When Ac2O4Zn in #64 is calculated with r²SCAN, the mean atomic volume is 15.0 Å^3/atom. When CN2Pb2S in #11 is calculated with r²SCAN, the mass per unit volume is 6.63 g/cm3, the E_compound − E_competing phases is 61 meV per atom and the cohesive energy E_c is 4.46 eV/atom. We ran r2SCAN+rVV10 on BiCuHgS3 in #7 and found that its mean atomic volume is 22.9 Å^3/atom. When Nb2NCl2 in R-3m is calculated with rev-vdW-DF2, the mean atomic volume is 17.0 Å^3/atom. We ran HSE06 on KLaGeS4 in P21 and found that its calculated electronic band gap is 3.35 eV. As measured, KLaGeS4 (P21) has a band gap of 3.4 eV (monoclinic). We ran HSE06 on CsO10Pb2Ta3 in #123 and found that its calculated minimum direct energy gap is 4.16 eV, its bandgap calculated with spin–orbit coupling (SOC) is 3.17 eV, its mass per unit volume is 8.54 g/cm3 and its E_compound − E_competing phases is 28 meV per atom. When H2NiRh in #166 is calculated with r²SCAN, the net magnetization is 0.04 μB/atom. We ran HSE06 on Cs2O7Zr3 in #113 and found that its calculated electronic band gap is 5.29 eV. We ran r²SCAN on MgMnSSe in #25 and found that its formation enthalpy is -1.28 eV/atom. We ran PBEsol on CCd6SnTa2 in #166 and found that its calculated electronic band gap is 0.00 eV. When CaGa6Sr in #44 is calculated with r2SCAN+rVV10, the formation enthalpy is -0.51 eV/atom. We ran r²SCAN on Na5Li4Ta3S12 in I-42m and found that its mean atomic volume is 24.9 Å^3/atom.